DFT results

Q³ α-cristobalite SiO₂(101) surface (4.9 SiOH nm⁻²), band of the bend of CH bonded to two C and Ru (mixed with the C-C stretch of CH3 bonded to C; C-C stretch of CH2 bonded to C and Ru; the higher in wavenumber of 2 such; one mode per cell) at the reacting site after the step O-H* + Ru(EtCp)(dmpd) → O-Ru(dmpd)* + EtCpH (dmpd = 2,4-dimethylpentadienyl), 1.6 nm² cell / r2SCAN+rVV10 (remark: not checked against measurements; the product may have lower forms) / infrared intensity (per cell, field normal to the surface): 0.0 km/mol